Calculated properties

According to HSE06 on r2SCAN+rVV10 geometries, an isolated slab with 6 metal-atom layers built from bulk ferroelectric Pca21 Hf₀.₅Zr₀.₅O₂ in the (010) orientation (polar c axis, alternating Hf/Zr planes, 2 × (O → 2 F) per 27 Å² surface cell on each side) (remark: not checked against measurements; it may have no barrier to the lower form; only metastable; the k-mesh can miss a band edge) has an ionisation energy (mean of both faces) of 8.46 eV, an electron affinity (mean of both faces) of 2.87 eV and a calculated band gap (counting any surface states) of 5.59 eV. At the HSE06 on r2SCAN+rVV10 geometries level, an isolated slab with 6 metal-atom layers built from bulk ferroelectric Pca21 ZrO₂ in the (001) orientation (polar axis: c, cell: 1x2 (53 Å²), adsorbates: OH⁻ (positive face) and H⁺ (negative face), pairs per cell: 3) (remark: this method missed its lab check; sensitive to the arrangement of H; the k-mesh can miss a band edge) shows an ionisation energy (from the bulk band edge, polarization's positive face) of 8.01 eV and an ionisation energy (from the bulk band edge, polarization's negative face) of 7.44 eV.